First-principles data

According to DFT-r2SCAN, a Si dangling bond with three N back-bonds plus an added F atom near the interface between Si3N4 and the polar faces of Al0.25Ga0.75N (interface 2, Al0.25Ga0.75N (000-1) (N face)/amorphous Si3N4, d = 5.1 Å into the Si3N4) (remark: one site in one model; the site was built around H, so may be tight; a lower structure may be missing; not checked against measurements) has an energy gained by binding F, relative to interstitial F 4.7 Å into a-Si3N4, for E_F at the Al0.25Ga0.75N valence-band edge of 3.66 eV, a F binding energy, E_F at the center of the Al0.25Ga0.75N band gap, reference interstitial F 4.7 Å into amorphous Si3N4, positive when bound of 3.43 eV and an E_b (>0 bound) vs. interstitial F at 4.7 Å in a-Si3N4, E_F = E_CBM(Al0.25Ga0.75N) of 1.73 eV.